Computed values

When ordered Mg0.5Zn0.5S0.75Se0.25 (space group Pm) (+1.6% axial strain in the [010] direction) is calculated with r2SCAN, the unit-cell parameter a is 6.428 Å, the unit-cell edge length b is 4.024 Å, the c lattice constant is 6.821 Å, the ρ is 3.337 g/cm³, the mean NN distance is 2.381 Å and the minimum first-shell distance around Se is 2.454 Å.
When NaAgC2 (space group P4/mmm) is calculated with r2SCAN, the unit-cell parameter a is 3.719 Å, the c lattice constant is 5.311 Å, the ρ is 3.501 g/cm³, the mean NN distance is 1.804 Å and the mean Ag–neighbor distance (2 nearest neighbors) is 2.036 Å.